{"formula": "VCrC", "sg": "P21212", "xc": "PBE", "a [Å]": 4.427, "cell length b [Å]": 4.945, "lattice constant c [Å]": 5.665}
{"formula": "Sc6AlN7", "sg": "C2/m", "xc": "PBE", "remark": "doubtful: the gap is so narrow that the bands may be inverted", "harmonic mean of the directional hole effective masses [m_0]": 0.367}